crystal & space group & case & functional & result \\
\hline
Sc3GaCN & P-3m1 & Cd substituting for Ga, 1 in 6 & HSEsol & density of states within about 0.4 eV of the Fermi level 0.404 states/eV per atom \\
Ti$_{4}$MnFe$_{2}$Pd & P4/mmm, #123 & - & DFT-PBEsol & lattice constant a 4.177 Å; lattice constant c 6.042 Å; density 7.316 g/cm³; mean distance to the nearest neighbour 2.557 Å; mean distance from Mn to its 8 nearest neighbours 2.535 Å; mean distance from Fe to its 8 nearest neighbours 2.578 Å \\